Computed values

HSE06 run on hydrogen interstitial close to the amorphous Al2O3/amorphous InGaZn4O7 interface, d = 2.2 Å from interface 1 into a-InGaZn4O7, bonding: 1 O (q = +1), 2 Ga (q = -1), E_F = VBM of a-InGaZn4O7, reference: molecular H2 (remark: one site in one model; not checked against measurements) finished: formation energy for a defect charge of +1 = -2.88 eV, formation energy for a defect charge of 0 = 2.67 eV, formation energy for a defect charge of -1 = 4.26 eV
DD-PBE0 + transition-state theory with r2SCAN prefactors run on interstitial H in amorphous In-Zn oxide (In:Zn = 1:5), mean over samples (remark: a learned potential made the glass; the activation energy is too high, to judge by measurements) finished: log₁₀ D_eff (cm² s⁻¹) at 100 °C, accounting for trapping in charge state -1, with the Fermi level at the conduction-band minimum = -16.8, log₁₀ D_eff (cm² s⁻¹) at 200 °C, accounting for trapping in charge state -1, with the Fermi level at the conduction-band minimum = -13.5, log₁₀ D_eff (cm² s⁻¹) at 300 °C, accounting for trapping in charge state -1, with the Fermi level at the conduction-band minimum = -11.5, log₁₀ D_eff (cm² s⁻¹) at 400 °C, accounting for trapping in charge state -1, with the Fermi level at the conduction-band minimum = -10.0
HSE06-D3//r2SCAN+rVV10 run on BCl3 on unpassivated Cu2O(111), adsorbed as the whole molecule, 0.81 per square nanometre (remark: not checked against measurements; the surface is metastable, as it has a lower form) finished: adsorption energy (negative if bound) = -3.09 eV
HSE06-D3(BJ)//r2SCAN+rVV10 run on fluorinated (0001)-oriented alpha-phase Al2O3, fluorine areal density 15.3×10¹⁴ cm⁻², ligand transfer F* + SiHCl(CH3)2 → Cl* + SiHF(CH3)2, which hands Cl to a top Al atom (originally bonded to 3 O and 3 F), A = 1.37 nm² per surface cell (remark: not checked against measurements; a surface atom is also pulled from its site) finished: ΔE from separated reactants to adsorbed products, prior to desorption = 1.49 eV
HSE06-D3(BJ) on r2SCAN+rVV10 geometries run on a bilayer of H-MoSTe (S-Mo-Te from the bottom) on MoSe2 in AbA CaC stacking, sites lettered from the bottom, anions in capitals, strained to a common lattice (remark: not checked against measurements) finished: electrostatic potential step Δφ across the slab (vacuum above minus below) = 1591.9 mV
r2SCAN+rVV10//rev-vdW-DF2 run on cubic scandia (remark: not checked against measurements; counts from a magnetic state of an element, which rev-vdW-DF2 finds nonmagnetic) finished: enthalpy of formation at 298 K from solid Sc and O2 gas at 1 bar (harmonic approximation) = -3.913 eV atom⁻¹
HSE06 run on amorphous Al2O3/amorphous In3GaZn2O8 heterostructure, Ga atom (bonded to 4 O at 1.81 to 1.94 Å; 6.4 Å into the amorphous In3GaZn2O8 from the interface) in a stack (remark: one small model of the interface) finished: q_IAO(Ga) in the ground state = 0.99 e
r2SCAN+rVV10 run on clean Pt(111) surface, reaction HfCl4 → HfCl3* + Cl* at a full inhibitor layer of (dimethylamino)trimethylsilane (bound by SiMe3(NMe2) → SiC5H14N* + ½ H2; 1.8 per nm²), slab cell with a surface area of 1.67 nm² (remark: the inhibitors move aside, over an unknown barrier) finished: transition-state Bader charge of the reacting Pt atom = 0.12 e, transition-state Bader charge of the reacting Hf atom = 2.28 e, transition-state Bader charge of the reacting Cl atom = -0.48 e
rev-vdW-DF2 run on the reaction MoO2(NH3)Cl* → MoO2(NH3)* + Cl* on Mo/N-terminated β-Mo2N(001) (remark: the barrier may be too low, as DFT didn't follow the whole path) finished: transition-state Mo–Cl bond length for the bond being broken = 3.59 Å, absolute value of the transition-state imaginary frequency, frozen slab = 52 1/cm, transition-state net Bader charge of the adsorbate = -1.15 e, ΔZPE‡ (forward) = -0.02 eV
PBEsol with spin-orbit coupling run on an NbOI2-type monolayer of NbOI2, at -2% biaxial strain, relaxed from a polar start (remark: not checked against measurements; it has no polar well) finished: calculated energy gap = 0.56 eV
PBEsol run on 4H-silicon carbide (#186), platinum in an interstitial position, in the lowest-energy configuration along its migration path (remark: a rival form or path lies close; not checked against measurements) finished: V_rel (q = +2, E_F = VBM) = 23.2 Å^3, trace of the relaxation volume tensor for q = +2, E_F at the CBM = 23.5 Å^3
HSE06 run on wurtzite AlN (P63mc), vacancy of N next to interstitial H, charge +1, spin 1/2, about C1 symmetry, nucleus: Al with 3 N at 1.85 to 1.89 Å, with the most spin (remark: this charge is never the stable one) finished: ²⁷Al nuclear quadrupole coupling constant (NQCC) = 14.9 MHz, quadrupolar asymmetry parameter η_Q = 0.28, atomic spin population (Voronoi partitioning) = 0.238 electrons, local s-channel spin population (PAW-sphere projection) = 0.027 electrons, N_p↑ − N_p↓ in the atom's PAW sphere = 0.054 electrons, integrated d spin density inside the atomic PAW sphere = 0.010 electrons
RPBE//r2SCAN+rVV10 run on amorphous SiO2 with 4.1 OH/nm², reaction O-H* + AlMe2(OiPr) → O-AlMe(OiPr)* + CH4 (first ligand exchange), lateral cell area of 1.45 nm² (remark: not checked against measurements; one patch of a glass that a learned potential made; the reference surface relaxed to a lower form) finished: precursor-state adsorption energy before reaction (negative = bound) = -0.09 eV, E(separated products) − E(separated reactants) = -2.12 eV, energy of the adsorbed products relative to the separated reactants, before desorption = -1.39 eV
r2SCAN ΔSCF run on amorphous In-Ga-Zn oxide (In:Ga:Zn = 4:2:3), O atom (neighbours Zn at 2.00 Å (which has 5 O), In at 2.10 Å (5 O), In at 2.23 Å (5 O), In at 2.26 Å (6 O); 2.58 Å from the defect) at an O vacancy holding two H (charge 0; as two H on metals; the missing O was bonded to 3 In; nearest metals In at 2.0 Å, In at 2.2 Å, In at 2.3 Å, Ga at 3.0 Å and Zn at 3.1 Å) (remark: not checked against measurements; a learned potential made the glass) finished: O 1s XPS binding energy shift vs. the mean over O atoms in the defect-free film = -0.60 eV
r2SCAN run on amorphous 2:2:1 indium-gallium-zinc oxide, Ga atom (with a share of the trapped electrons; neighbours O at 1.90, 1.94 and 1.98 Å; nearest metal In at 2.64 Å; 3.4 Å from the defect) at interstitial H (charge -1; as a hydroxyl; nearest metals Zn at 2.3 Å, Ga at 2.4 Å, Ga at 2.4 Å, In at 2.8 Å and In at 2.9 Å) (remark: not checked against measurements; a learned potential made the glass; it may ionize in a larger cell; metals trap two of the electrons, and in HSE06 such forms are almost never as stable as charge +1; without the cell's charged background, about 0.2 eV higher per unit of positive charge; with the core hole its sign may differ) finished: Ga 1s binding energy shift without final-state effects, relative to the Ga average in the defect-free film = 0.02 eV, defect-induced initial-state shift in the Ga 1s binding energy of the same atom = -0.10 eV
r2SCAN with HSE06 band edges + a polaron self-interaction correction run on HZO (#2), indium substituting for zirconium, atomically ordered alloy (remark: a charge may not be stable; this method missed its lab check on levels) finished: ZPL position for electron capture by a center of charge 0 = 4.49 eV, reorganisation energy λ for electron capture by a centre of charge 0 = 1.11 eV, average phonon energy ⟨ħω⟩ for electron trapping at a defect of charge 0 = 49 meV, lower-bound estimate of the Huang–Rhys parameter S for electron trapping in charge state 0 = 22.8, classical electron capture barrier ΔE_b (initial charge 0) = 2.58 eV, full width at half maximum of the emission band at 300 K for electron capture at charge 0 = 0.64 eV
HSE06 run on boron nitride (#216), phosphorus substituting for boron, neutral charge state (remark: from a small supercell, whose images affect the defect strongly) finished: shortest P–N interatomic distance = 1.65 Å, P–N stretching force constant for the nearest N atom = 24.8 eV/Å², 2nd to 3rd shortest P–N interatomic distance = 1.66 Å, P–N stretching force constant for the 2nd to 3rd nearest N atoms = 22.5 eV/Å², P–N distance (4th nearest N atom) = 1.82 Å, P–N stretching force constant for the 4th nearest N atom = 4.2 eV/Å²
r2SCAN run on amorphous 3:1:2 indium-gallium-zinc oxide, Zn atom (bonded to 5 O; to 4 O without the defect; 3.11 Å from the defect) at interstitial H (charge -1; as a hydroxyl; nearest metals Ga at 2.4 Å, In at 2.6 Å, Zn at 2.7 Å, In at 2.7 Å and In at 2.9 Å) (remark: such values missed their lab check; a learned potential made the glass; metals trap two of the electrons, and in HSE06 such forms are almost never as stable as charge +1; includes a lasting rearrangement of the glass) finished: nuclear quadrupole coupling constant C_Q of ⁶⁷Zn = 22.7 MHz, η_Q = 0.38
ωB97X-D3(BJ) run on Rh(CO)2 + HCl abstraction channel of the gas-phase H + RhCl(CO)2 reaction finished: 298 K reaction entropy at 1 bar = 30.7 J/(mol K), change in zero-point energy on reaction = 10.5 kJ/mol
rev-vdW-DF2 run on conversion of surface-bound Al(CH3)3 and RuCl4 into surface-bound Al(CH3)3Cl and RuCl3 on Ru(0001) (remark: this method puts whole depositions too far uphill; a bond is so stretched that an adsorbate may be little more than its pieces) finished: reaction energy for separately adsorbed reactants and products = -0.34 eV
ωB97M-V//ωB97X-D3(BJ) run on gaseous SbBr3, name: antimony tribromide finished: energy of the relaxed cation relative to the cation at the neutral geometry = -0.29 eV, ΔE_relax (anion, neutral geometry → anion geometry) = -1.52 eV
transition-state theory on rev-vdW-DF2//r2SCAN+rVV10 run on clean Cu(111) surface, reaction Zr(NMe2)4 → Zr(NMe2)3* + NMe2* (Zr(NMe2)4 = tetrakis(dimethylamido)zirconium) at a full inhibitor layer of acetylacetone (enol) (bound by Hacac → C5H7O2* + ½ H2; 2.7 per nm²), less one molecule per cell,, at a gas pressure of 10 Pa, in a 1.48 nm² simulation cell (remark: not checked against measurements; the inhibitors move aside, over an unknown barrier; the product can fall back, so it assumes a further step that takes 1 s; with estimated vibrations) finished: common logarithm of the net per-site reaction rate in s⁻¹ at 150 °C, competition from other reactions ignored = -14.7, common logarithm of the net per-site reaction rate in s⁻¹ at 250 °C, competition from other reactions ignored = -15.2, common logarithm of the net per-site reaction rate in s⁻¹ at 350 °C, competition from other reactions ignored = -15.6
harmonic transition-state theory on r2SCAN+rVV10//rev-vdW-DF2 run on AlH2I(ads) → AlHI(ads) + H(ads) on RhAl(110) with mixed Al/Rh termination (remark: the same calculation in rev-vdW-DF2 missed its lab check on barriers; a bond is so stretched that an adsorbate may be little more than its pieces) finished: log10(k_f/s⁻¹) at 200 °C = 12.9, log10(k_f/s⁻¹) at 300 °C = 12.9, log10(k_f/s⁻¹) at 400 °C = 12.9, log10(k_rev/s⁻¹) at 300 °C, per site at unit coverages = 11.9
PBE0-D3(BJ)//ωB97X-D3(BJ) run on gas-phase DEA reaction TeF5 + e⁻ → TeF4⁻ + F (remark: not checked against measurements) finished: 0 K thermochemical limit for the reaction = -0.44 eV
r2SCAN+rVV10 run on initially bare bixbyite In2O3(111), after replacing 3.4 O per nm² by 2 Br each, reaction O(surface) + 2 HBr(g) → 2 Br(surface) + H2O(g), 1.78 nm² cell (remark: not checked against measurements; a rebuilt layer, which a real surface needn't reach) finished: coverage-averaged reaction energy, 0 → this coverage = -2.63 eV, mean energy of reaction for raising the coverage from 1.7 per nm² to this value = -1.85 eV
r2SCAN on r2SCAN+rVV10 geometries run on amorphous Si40O40N18C10H14 cell representing SiOCN with 11 at.% H, one NH3 molecule, site: one cell's bottleneck, ring: 10 Si, 3 N, 7 O, center to nearest atom of undisturbed glass: 2.12 Å, shortest contact: H–H 1.96 Å (remark: not checked against measurements; the glass is a bond-switching model) finished: permeation activation energy E_P (maximum along the most favorable pathway through the glass, measured from the free gas) = -0.02 eV, energy barrier for diffusion along the easiest path through the glass (highest point minus lowest-energy site) = 0.44 eV
B2GP-PLYP-D3(BJ)//ωB97X-D3(BJ) run on gas-phase EI fragmentation pathway Ta(GeH3)Cl4 + e⁻ → [TaCl4]⁺ + GeH3 + 2e⁻ (remark: not checked against measurements) finished: 0 K thermochemical limit for the reaction = 9.06 eV
B2GP-PLYP-D3(BJ)//ωB97X-D3(BJ) run on gas-phase dissociation PCl2(NHtBu) → PCl2 + NHtBu (remark: not checked against measurements) finished: BDE at 0 K = 3.29 eV
ωB97M-V//ωB97X-D3(BJ) run on gas-phase dissociative electron attachment e⁻ + nBuSH → nBu⁻ + SH, parent molecule: 1-butanethiol (remark: not checked against measurements) finished: 0 K thermochemical limit for the reaction = 3.18 eV
RPBE//rev-vdW-DF2 run on MoCl_ads → Mo_ads + Cl_ads on the (110) surface of molybdenum finished: forward barrier E_a,fwd, referenced to the adsorbed reactant = 0.14 eV
CCSD(T)//PBE0-D3(BJ) run on the gas-phase reaction SiMe3(NMe2) → SiHMe3 + MeN=CH2 (remark: not checked against measurements) finished: reaction enthalpy ΔH_r at T = 298 K = 144.8 kJ/mol
r2SCAN run on Al_Mo in a-Mo2C, averaged over the different sites (remark: not checked against measurements; a learned potential made the glass) finished: site-substitution energy against elemental bulk Al and Mo = -0.16 eV